Calculated properties

[r2SCAN-L] Zr3Co2PtAl3 in P-62m (remark: doubtful: it includes the strain energy of another functional's geometry): E_form = -0.70 eV atom⁻¹
[vdW-DF] Hf6Sb2As in P-62m, #189 (remark: doubtful: it includes the strain energy of another functional's geometry): E_form = -0.36 eV atom⁻¹